Calculated properties

crystal; symmetry; theory; net magnetization [μB per atom]
cesium iron aluminum hydride CsFeAlH6; P312, no. 149; r2SCAN+rVV10; 0.00
ScAsS; P3m1; r2SCAN meta-GGA; 0.00